DFT results

## rhombohedral Bi2SrS4 in R3m
B1WC results
calculated smallest direct gap: 0.246 eV